Computed values

[optB88-vdW] TaVSi6C8 (space group Pm): magnetic moment per atom = 0.1 Bohr magnetons per atom
[DFT (LDA)] Y2MnCuSi4 (space group Amm2): electronic density of states near the Fermi level (within about 0.2 eV) = 0.700 states/eV per atom, near-E_F spin polarization = -24.36 %, maximum spin magnetic moment on a single atom = 0.831 μB